At the r2SCAN+rVV10 level, a (112̄0)-oriented surface of cinnabar (mercury sulfide) (top layer Hg, then 2 S and 2 Hg, from the bulk band edges) shows an electron affinity of 4.32 eV.
According to r2SCAN+rVV10, the (111) surface of BaSrAuAs (F-43m) (ending in half a plane of Au over Ba, from the bulk band edges) has an electron affinity of 2.26 eV.
According to r2SCAN, a (102)-oriented surface of strontium zinc oxide (SrZnO₂) (Pnma) (top layer O, then ZnO, Zn and O, from the bulk band edges) has an electron affinity of 2.81 eV.
At the HSE06 level, a (0001)-oriented surface of lanthanum fluoride selenide (LaSeF) (P6₃/mmc) (top layer half a layer of Se, then LaF, from the bulk band edges) shows an electron affinity of 4.58 eV.